DFT results

Compound & Symmetry & Case & Functional & Remark & Result \\
\hline
Rb2MnF5 & P4/mmm & Ge substituting for Mn, 1 in 4 & HISS & doubtful & calculated width of the largest electronic gap close to E$_F$ 3.354 eV \\
SnGe3SeTe3 & Cm & neutral Ge-on-Sn antisite, 48-atom cell, from the pure elements & DFT-PBEsol & - & E$_{form}$ 0.34 eV \\
monoclinic ordered InP$_{0.5}$Sb$_{0.5}$ & C2 & (100)-oriented surface, film thickness 17.5 Å & DFT-PBEsol & - & ionisation energy 4.75 eV \\
CoNi3Al4 & P4/mmm & Au substituting for Co, 1 in 8 & r²SCAN+rVV10 & - & electronic density of states near the Fermi level (within about 0.4 eV) 0.380 states/eV per atom; spin polarisation in the vicinity of the Fermi level -3.53 %; total spin moment per cell 8.942 μ_B; largest atomic spin magnetic moment 1.235 μ_B \\
trigonal Y$_2$H$_2$ClI$_3$ & P3m1 & point defect V$_\text{Y}^{0}$ (site 1 of 2), supercell of 32 atoms & HSE06+D3(BJ) & doubtful & total spin moment per cell 1 μ_B \\
rhombohedral magnesium bismuth nitride (Mg$_2$BiN) & R$\bar{3}$m & point defect Mg$_\text{Bi}^{0}$, supercell of 28 atoms & DFT-PBEsol & - & electronic density of states near the Fermi level (within about 0.4 eV) 0.157 states/eV per atom \\
orthorhombic niobium ruthenium aluminum carbide (Nb$_8$RuAl$_3$C$_4$) & Imm2 & - & DFT-r2SCAN & - & heat of formation -0.57 eV atom⁻¹ \\
tetragonal manganese gallium germanide (Mn$_2$GaGe) & I4mm & - & DFT-HSE06 & - & magnetization M 1.84 μ_B/atom \\
K3H2F & Immm & O substituting for F, 1 in 5 & r²SCAN+rVV10 & - & total spin moment per cell 1 μ_B; largest atomic spin magnetic moment 0.925 μ_B \\
triclinic In$_4$AlBP$_4$As$_2$ & P1 & - & HSE12s & - & calculated energy band gap 1.19 eV \\
trigonal Mg$_2$Al$_2$Se$_3$Te$_2$ & P$\bar{3}$m1 & 2D form, 1-layer & DFT (LDA) & - & electron effective mass 0.26 m₀ \\
hexagonal hafnium nickel silicide (HfNi$_6$Si$_4$) & P$\bar{6}$m2 & point defect V$_\text{Ni}^{0}$ (11-fold site), supercell of 33 atoms & r²SCAN+rVV10 & doubtful: the average over energy may be far from the value at the Fermi level itself, and can even change the other way & electronic density of states near the Fermi level (within about 0.4 eV) 0.463 states/eV per atom \\